{"formula": "Na2PdH4 (sodium palladium hydride)", "sg": "I4/mmm", "xc": "SevenNet-0 (machine-learned potential)", "volume [Å³/atom]": 13}
{"formula": "YTaBr2Cl6", "sg": "P1", "xc": "LDA", "mean electron mass [m_e]": 1.94}
{"formula": "Ga2NAs (11-20) surface", "sg": "R3m", "case": "t_film = 3.6 Å", "xc": "PBEsol", "mean distance to the nearest neighbour [Å]": 2.007, "distance between the film's outermost nuclei [Å]": 2.723, "shortest distance between two atoms [Å]": 1.851}
{"formula": "intermetallic LaPb3", "sg": "P4/mmm", "case": "La_i^{×}, biaxially strained by +1% in the (001) plane, cell of 32 atoms", "xc": "PBEsol", "density of states within about 0.4 eV of the Fermi level [states/eV per atom]": 0.587}